Simulation summary

crystal & case & theory & remark & result \\
\hline
amorphous Al2O3/amorphous InGa3Zn2O8 heterostructure & O vacancy (charge 0; 1.2 Å into the amorphous Al2O3 from the interface; nearest its centre are Al at 1.4 Å, Al at 1.5 Å and O at 2.2 Å) in a stack & PBEsol on HSE06 geometries & atoms' shifts narrowly missed their lab check; one small model of the interface; includes a wider rearrangement of the stack; atoms move off their sites & defect-induced Al 2p core-level binding-energy shift without final-state effects, for an individual atom 1.4 Å from the defect centre 0.05 eV; defect-induced Al 2p core-level binding-energy shift without final-state effects, for an individual atom 1.5 Å from the defect centre -0.10 eV; defect-induced O 1s core-level binding-energy shift without final-state effects, for an individual atom 2.2 Å from the defect centre 0.94 eV; defect-induced initial-state O 1s binding-energy shift for one atom 2.6 Å from the defect center (lower-valued of 2 site types at that distance) 0.08 eV; defect-induced O 1s core-level binding energy shift (initial-state approximation, single atom at 2.6 Å from the defect centre, higher-valued of 2 groups there) 0.19 eV; mean initial-state O 1s core-electron binding energy shift (ΔCEBE) induced by the defect on 2 atoms lying 2.8 Å from its centre -0.19 eV \\
In0.5Ga0.5As(110) with an overlayer of Al2O3 & As dangling bond (backed by two Ga and one In) with added F (charge 0; 0.9 Å into the In0.5Ga0.5As from the interface; nearest its centre are As at 0.9 Å, F at 0.9 Å and Ga at 2.6 Å) in a stack & PBEsol on HSE06 geometries & atoms' shifts narrowly missed their lab check; one small model of the interface; the alloy is an ordered stand-in & defect-induced initial-state Al 2p binding-energy shift for one atom 3.3 Å from the defect center (lower-valued of 2 site types at that distance) -0.60 eV; defect-induced Al 2p core-level binding energy shift (initial-state approximation, single atom at 3.3 Å from the defect centre, higher-valued of 2 groups there) 0.06 eV; defect-induced O 1s core-level binding-energy shift without final-state effects, for an individual atom 3.5 Å from the defect centre -0.01 eV; defect-induced O 1s core-level binding-energy shift without final-state effects, for an individual atom 3.6 Å from the defect centre -0.18 eV; defect-induced O 1s core-level binding-energy shift without final-state effects, for an individual atom 3.7 Å from the defect centre -0.16 eV; defect-induced initial-state As 3d binding-energy shift for one atom 3.9 Å from the defect center (lower-valued of 2 site types at that distance) 0.07 eV \\
amorphous ZrO2/amorphous Al2O3 heterostructure & O vacancy (charge +2; 4.2 Å into the amorphous Al2O3 from the interface; nearest its centre are Al at 1.6 Å, O at 1.8 Å and Al at 1.9 Å) in a stack & PBEsol on HSE06 geometries & atoms' shifts narrowly missed their lab check; one small model of the interface; includes a wider rearrangement of the stack & defect-induced Al 2p core-level binding-energy shift without final-state effects, for an individual atom 3.2 Å from the defect centre 0.21 eV; defect-induced O 1s core-level binding-energy shift without final-state effects, for an individual atom 3.2 Å from the defect centre 0.06 eV; defect-induced initial-state O 1s binding-energy shift for one atom 3.4 Å from the defect center (lower-valued of 2 site types at that distance) -0.26 eV; defect-induced O 1s core-level binding energy shift (initial-state approximation, single atom at 3.4 Å from the defect centre, higher-valued of 2 groups there) 0.65 eV; defect-induced Al 2p core-level binding-energy shift without final-state effects, for an individual atom 3.5 Å from the defect centre 0.88 eV \\